GGA-PBEsol run on HfZrSn2O8 [P-1], 1 + 1 superlattice finished: formation energy from the elements = -2.60 eV per atom
mBJ run on tetragonal Al2SbAs [#115], m/n superlattice, m = 1, n = 1 finished: average electron effective mass = 0.19 m₀